{"compound": "polar Pca2₁ phase of ZrO₂ with 6.25 cat.% Ca and 12.5 cat.% Ta", "system": "no applied stress, one SQS realization with cell contents Zr₂₆Ta₄Ca₂O₆₄", "method": "LDA", "remark": "not checked against measurements", "Hill bulk modulus, B_H [GPa]": 219, "isotropic aggregate shear modulus, (G_V + G_R)/2 [GPa]": 103}
{"compound": "polar Pca2₁ phase of Hf₀.₅Zr₀.₅O₂ with 6.25 cat.% Zn and 6.25 cat.% W", "system": "no applied stress, one SQS realization with cell contents Hf₁₄Zr₁₄Zn₂W₂O₆₄", "method": "r2SCAN+rVV10", "remark": "not checked against measurements", "Hill bulk modulus, B_H [GPa]": 200, "isotropic aggregate shear modulus, (G_V + G_R)/2 [GPa]": 103}